Calculated properties

We ran HSE06-D3//r2SCAN+rVV10 on AlCl3 on pristine rutile-type GeO2(110) (adsorbed as the whole molecule, 0.93 per square nanometre) (remark: not checked against measurements; depends on the slab's thickness) and found that its adsorption energy (against half a free Al2Cl6 molecule) is -2.11 eV.

When AlMe2Cl adsorbed on bare anatase TiO2(001) (adsorbed as the whole molecule, 0.78 per square nanometre) is calculated with r2SCAN+rVV10 (remark: not checked against measurements; the real surface's reconstruction is left out; at best metastable, as a reacted form is lower in r2SCAN+rVV10), the adsorption energy (against half a free [AlMe2Cl]2 molecule) is -2.47 eV.

We ran r2SCAN+rVV10 on AlCl3 on an initially clean (100) surface of TiC (adsorbed as the whole molecule, 0.82 per square nanometre) (remark: this method missed its lab check) and found that its adsorption energy (against half a free Al2Cl6 molecule) is -1.85 eV.

We ran RPBE-D3(0) on r2SCAN+rVV10 geometries on one H2 molecule on free-standing monolayer h-BN with a divacancy (remark: r2SCAN+rVV10 missed its lab check on the few such cases measured; the molecule can also react with the sheet) and found that its adsorption energy (in its physisorption well, negative if bound) is -0.064 eV.